DFT results

InCuAgMg (F-43m) by r²SCAN → E_form -0.1 eV atom⁻¹
AgPt5 (Cmmm) by EAM (force field) → Voigt–Reuss–Hill shear modulus 63.73 GPa, aggregate Young's modulus Y (VRH) 177.0 GPa, Poisson's ratio (Hill) 0.389, longitudinal wave velocity of the polycrystalline aggregate 4.190 km/s, shear sound speed (polycrystalline) 1.789 km/s, Debye temperature from elastic wave velocities 243.8 K
Ca2NF (calcium nitride fluoride) (Fd-3m) by r2SCAN+D3(BJ) → average volume per atom 15 A^3/atom
ZnAuY2 (P4/mmm) by HSE12 → electronic DOS in a window of about ±0.4 eV centered on the Fermi energy 0.418 states/eV per atom
Cu9ScCa2 (C2/m) by r2SCAN+D3(BJ)-ATM → electronic DOS in a window of about ±0.4 eV centered on the Fermi energy 0.511 states/eV per atom
(010) BiSrO2Br surface (P21/m), 8.5 Å film by HSE06 → mean nearest-neighbour distance 2.355 Å, height difference between the highest and lowest nuclei in the film 6.900 Å, shortest interatomic distance 2.030 Å
CuRu, (11-20)-cut slab, about 8 Å thick by PBEsol+DMFT → highest long-lived on-site d-electron moment in the paramagnetic (PM) phase 0.544 μ_B, largest equal-time local magnetic moment of any d shell 1.660 μ_B, mass enhancement m*/m 1.412
LaAuS2 (Pmma), (001) surface, 17.3 Å film by r²SCAN → IP 4.6 eV
In3Rh2La3 (P-1) by r2SCAN+SOC → electronic DOS in a window of about ±0.4 eV centered on the Fermi energy 0.514 states/eV per atom
NiMg5 (P4/mmm) by PBEsol+DMFT → highest long-lived on-site d-electron moment in the paramagnetic (PM) phase 0.048 μ_B, largest equal-time local magnetic moment of any d shell 0.817 μ_B, mass enhancement m*/m 1.069
(0001) CuAu3 surface (P63/mmc), 11.7 Å film by WC (remark: doubtful) → electronic DOS in a window of about ±0.2 eV centered on the Fermi energy 0.344 states/eV per atom
ZnHgCd2Te4 (Pmm2), Va_Cd^×, 32-atom cell, from the pure elements by r²SCAN (remark: doubtful) → formation energy E_f 2.4 eV